{"compound": "water impurity in amorphous InGaZnO₄ (one extra H2O, in molecular form or as two OH groups)", "system": "at a site beside a void where it rests at charge 0 as two hydroxyls, with O bonded to Zn at 1.92 Å, In at 2.11 Å, Zn at 2.24 Å, and O bonded to Ga at 1.96 Å, Zn at 2.17 Å, Ga at 2.20 Å", "method": "HSE06", "remark": "a learned potential made the glass; not checked against measurements, and a related check on crystals missed; one site in one model", "energy as two hydroxyls less that as the whole molecule [eV]": -0.47}